Calculated properties

With DD-PBE0 on r2SCAN geometries, we obtain for Li interstitial in a-ZrSiO4 (charge: +1, configurational average over supercells) (remark: not checked against measurements; a learned potential made the glass) a barrier to migrate 10 Å from its lowest site of 1.03 eV.